Calculated properties

Compound & System & Functional & Remark & s-orbital spin population in the atom's PAW sphere [electrons] & l = 1 projected spin population in the atom's PAW augmentation sphere [electrons] & d-orbital spin population in the atom's PAW sphere [electrons] \\
\hline
amorphous InGaZnO4 (cooled at 270 K/ps) & In atom (neighbours O at 2.13, 2.15, 2.19 and 2.21 Å; nearest metal Zn at 3.01 Å; 1.92 Å from the defect) with the most spin in its sphere at an O vacancy (charge +1; the missing O was bonded to 1 In and 2 Zn; nearest metals Zn at 1.7 Å, In at 1.9 Å, Zn at 2.3 Å, In at 3.3 Å and Zn at 3.3 Å) & HSE06 on r²SCAN geometries & a learned potential made the glass; it may ionize in a larger cell; this form is never the stable one in HSE06 & 0.149 & 0.073 & 0.009 \\
amorphous GaZnO_x (Ga/Zn = 1/1) & Ga atom (neighbours O at 1.83, 1.91 and 2.01 Å; nearest metal Ga at 2.72 Å; 1.63 Å from the defect) with the most spin in its sphere at an O vacancy (charge +1; the missing O was bonded to 2 Ga and 1 Zn; nearest metals Ga at 1.6 Å, Ga at 1.8 Å, Zn at 2.5 Å, Ga at 3.0 Å and Zn at 3.3 Å) & r²SCAN & a learned potential made the glass; this form is never the stable one in HSE06 & 0.108 & 0.092 & 0.008 \\